{"compound": "NaCl-type uranium arsenide(001)", "system": "film thickness 17.1 Å", "method": "DFT-PBEsol", "mean NN distance [Å]": 2.811, "distance between the top and bottom atomic planes of the slab [Å]": 14.57, "shortest interatomic distance d_min [Å]": 2.752}
{"compound": "ScPdIn₂", "system": "(001) thin film, about 11 Å thick, orientation given in the ordered crystal's axes, with aluminum in place of the outermost indium", "method": "DFT-PBEsol", "mean NN distance [Å]": 2.669, "z_max − z_min of the atomic positions [Å]": 9.502, "substituent–host nearest-neighbor distance in the film [Å]": 2.543}
{"compound": "Ni3AuSn6", "space_group": "R-3m", "system": "(11-20) surface, 8.5 Å film", "method": "DFT-r2SCAN", "mean NN distance [Å]": 2.595, "distance between the top and bottom atomic planes of the slab [Å]": 6.790, "shortest interatomic distance d_min [Å]": 2.508}
{"compound": "TaNi₄Ga(100)", "space_group": "C2/m", "system": "film thickness 8.5 Å", "method": "DFT-r2SCAN", "mean NN distance [Å]": 2.467, "distance between the top and bottom atomic planes of the slab [Å]": 6.669, "shortest interatomic distance d_min [Å]": 2.417}